crystal & symmetry & theory & remark & magnetization M [Bohr magnetons per atom] \\
\hline
Li2CrO4 & Pmn21 & GGA-PBE & - & 0.00 \\
Cs2NaSb & F-43m & r2SCAN+rVV10 & - & 0.00 \\
Dy$_2$Al$_3$Si$_2$ & C2/m & r²SCAN & 4f moments left out & 0.00 \\
BaLaFe$_2$O$_6$ & P4/mmm & r2SCAN+U & the magnetic order is undecided & 0.90 \\
MnF$_3$ & R-3 & r2SCAN+U & - & 1.00 \\
CsGaS2-mC16 & C2/c & r²SCAN & - & 0.00 \\
K$_2$ThSe$_3$ & C2/m & r²SCAN & - & 0.00 \\
Na$_4$Ca$_4$Al$_7$F$_{33}$ & I4/mmm & r²SCAN & - & 0.00 \\
CaFeF$_6$ & Cc & r2SCAN+U & the magnetic order is undecided & 0.50 \\
TiCrSi & P4/nmm & GGA-PBE & - & 0.00 \\
Ra2YInO5 & Ima2 & GGA-PBEsol & - & 0.00 \\
TlSbF6 & R-3 & GGA-PBE & - & 0.00 \\
Sr$_2$LuTaO$_6$ & I4/m & r2SCANh & - & 0.00 \\
Rb$_3$TaS$_4$ & Pnma & HSE & - & 0.00 \\
SiCH5Br & Cmc21 & r2SCAN+D4 & - & 0.00 \\
Sr$_4$Mn$_3$O$_{10}$ & Cmce & r2SCAN+U & - & 0.00 \\
Na6VBr8 & Fm-3m & r2SCAN+U+rVV10 & the magnetic order is undecided & 0.20 \\
TaOs3C & Pm-3m & r²SCAN & - & 0.00 \\
SrCO$_3$ & P2$_1$/m & GGA-PBE & - & 0.00 \\
Pd$_4$In$_3$Ga & Pm-3m & r²SCAN & - & 0.00 \\
BiCl$_3$ & Pca2$_1$ & r2SCAN+D4 & - & 0.00 \\
LiFe$_2$SbO$_6$ & Pnn2 & r2SCAN+U & - & 0.00 \\
LaF$_3$ & P6$_3$/m & PBE0 & - & 0.00 \\
Mo$_2$Cr$_4$Mn$_5$ & R-3m & GGA-PBEsol & - & 0.00 \\